formula, space group, case, method, remark, result
amorphous SiO₂ with 4.1 OH groups/nm², -, "O atom (in a molecule with no bond to the surface; bonded to C; one of 2 alike) of intact adsorbed CoCp(CO)2, at a coverage of 0.69/nm²", r2SCAN on r2SCAN+rVV10 geometries, "one small patch, and a learned potential made the glass; the surface is metastable, as it has a lower form", ground-state partial charge on O from Bader analysis -1.14 e; Bader charge of O with the core hole (hole charge included) -0.67 e; adsorbate's uptake of Bader electrons in response to core ionisation (overstates the charge transfer) 0.05; highest minus lowest initial-state O 1s core-level shift (CLS) among like atoms 0.20 eV
"B20 RhSi(110)-Si surface, clean and flat", -, "terminated with the top layer 0.61 Å above the next (Rh/Si) layer, (1×1) surface cell", r2SCAN meta-GGA, not checked against measurements; leaves out conduction by topological surface states, fraction of electrons reflected into a different band 0.28
RuAl (ruthenium monoaluminide), "Pm-3m, cubic", Al-site B, RPBE + defect scattering theory, not checked against measurements, "residual resistivity increase per at.% of defects, dilute limit 3.75 μΩ cm per at.%"
Ru (elemental ruthenium), "P6₃/mmc, hexagonal", "freestanding 0.64-nm-thick (0001)-oriented thin film, slab of 3 atomic layers, ordered F adlayer (7.9 atoms/nm²) on the top surface, 300 K, transport along [11-20]", PBEsol on rescaled r2SCAN geometries, not checked against measurements, ballistic conductance per unit width at E − EF = -0.2 eV 11.5 G₀/nm; ballistic conductance per unit width at E − EF = -0.1 eV 11.7 G₀/nm; ballistic conductance per unit width at E − EF = +0.1 eV 11.9 G₀/nm; ballistic conductance per unit width at E − EF = +0.2 eV 11.9 G₀/nm
clean stepped Si(001)-2×1 with rebonded SB steps, -, "reaction SiH2(g) → SiH2* (addition to dangling bonds; the Si atom bridges the two sites) at two neighbouring rebonded atoms at a step's foot (bare Si and bare Si), 4.73 nm² slab cell", r2SCAN+rVV10, "a structure isn't fully relaxed; the steps were kept buckled, though a level form with spins is lower in some methods", "product r(Si–Si), min of 2 new bonds 2.41 angstrom; length of the longer of the two new Si–Si bonds in the product 2.41 angstrom"
gas-phase dissociation AlCpH → AlCp + H, -, -, ωB97M-V//ωB97X-D3(BJ), not checked against measurements, energy required to break the bond at T = 0 K 1.04 eV
gas-phase dissociative ionization e⁻ + SiH2(OMe2) → SiH2 + Me2O⁺ + 2 e⁻, -, -, PBE0-D3(BJ)//ωB97X-D3(BJ), not checked against measurements, "Eth (thermochemical, 0 K) 10.46 eV"
"freestanding (011)-oriented HfO₂ thin film 8 cation layers thick, cut from the ferroelectric orthorhombic Pca2_1 phase", -, "P ∥ c, 1 HF(ads) per face, 37 Å² cell", r2SCAN on r2SCAN+rVV10 geometries, "not checked against measurements; includes the effect of the field from its faces' net charge; it may have no barrier to the lower form; rough, as the bare film leaves this phase; only metastable", [E(slab + n HF) − E(bare slab) − n E(HF)]/n -1.716 eV
reaction Mo(PhEt)2* → Mo(cyclo[C(CHCH3)CHCHCHCHCH])(PhEt)* + H* on Mo(110) precovered with 4.6 CN per nm², -, "1.75 nm² cell, PhEt: ethylbenzene", r2SCAN+rVV10//rev-vdW-DF2, the same calculation in rev-vdW-DF2 missed its lab check on clean surfaces' barriers, reaction barrier measured from the adsorbed reactant 0.48 eV; reverse activation barrier from the separately adsorbed products 1.11 eV
polar o-HfO₂ co-doped with cation-site V (3.12%) and anion-site N (1.56%), -, "zero external stress, single Hf₃₁VO₆₃N SQS cell, concerted ferroelectric switching by O migration across the cation layers via Pbcm", DFT-LDA, not checked against measurements, "transition-state energy for polarization switching, relative to the initial polar state 156.6 meV per formula unit; energy of the polarization-reversed state with respect to the starting state, for a fixed dopant arrangement 0.1 meV per formula unit; spontaneous polarization Ps (half the switched charge along c) 67.7 μC cm⁻²"
rutile-structured TiO₂, -, "(101) film strained 25% of the way to the lattice of IrO2, space group P21/c, the ideal rutile cell's axes, single domain at 0 K and fixed strain", r2SCAN+rVV10 with PBEsol's Born charges and ε∞, this method missed its lab check; undoped rutile TiO2 comes out much too soft, "large-signal εr (E ⊥ film plane, ±1 MV/cm) 268; out-of-plane induced polarization at 1 MV/cm 23.64 μC cm⁻²; out-of-plane Wst at 1 MV/cm 10.19 J/cm³"
fragmentation of an isolated ScCl₂(NCO) molecule into ScCl₂⁻ and NCO upon electron attachment, -, -, r2SCAN-D4//ωB97X-D3(BJ), not checked against measurements, "Eth (thermochemical, 0 K) 3.79 eV"